Simulation summary

PBEsol ΔSCF on r²SCAN+rVV10 geometries gives a Si atom (bonded to 3 H and Si) of intact adsorbed Si2H6 on ZrO2(-111) (monoclinic, clean surface) (coverage 0.75 × 10¹⁴ cm⁻²) (remark: not checked against measurements; at best metastable, as a reacted form is lower) a ΔBE(Si 2p3/2) vs. Si bonded to 3 H and Si in Si2H6(g) of -1.90 eV.
PBEsol ΔSCF on r²SCAN+rVV10 geometries gives a Si atom (in I3Si; bonded to 3 I, and to N of the surface) of the adsorbed product of the step N-H* + SiI4 → N-SiI3* + HI on β-Si3N4(0001) with 6.0 NH2 and 6.0 NH per nm² (coverage 0.67 per nm²) (remark: not checked against measurements; the product may have lower forms) a Si 2p3/2 core-level shift with respect to Si bound to 4 I atoms in gaseous SiI4 of -2.20 eV.
PBEsol ΔSCF on r²SCAN+rVV10 geometries gives a Si atom (in SiH2; bonded to 2 H, and to 3 W of the surface) of reacted SiH3Cl (split into SiH3 (on W) and Cl (on W)) on bare W(110) (coverage 0.88 per nm²) (remark: not checked against measurements; other products may be lower) a vacuum-referenced Si 2p3/2 BE shift (adsorbate-free substrate's work function added) from the gas-phase SiH3Cl value for Si with bonds to 3 H and Cl of -3.21 eV.
r²SCAN ΔSCF on r²SCAN+rVV10 geometries predicts that a Si atom (in I3Si; bonded to 3 I, and to O of the surface) of reacted SiI4 (split into I3Si (on Hf and O) and I (on Hf)) on hydroxylated monoclinic HfO2(-111), with 2.3 terminal OH and 2.3 bridging OH per nm² (coverage 0.76 per nm²) (remark: not checked against measurements; other products may be lower) has a Si 2p3/2 core-level shift with respect to Si bound to 4 I atoms in gaseous SiI4 of -0.99 eV, an initial-state contribution to the Si 2p3/2 core-level shift relative to Si bonded to 4 I in gas-phase SiI4 of -0.27 eV and a screening contribution to the Si 2p3/2 binding energy shift with respect to Si bound to 4 I atoms in gaseous SiI4 of -0.72 eV.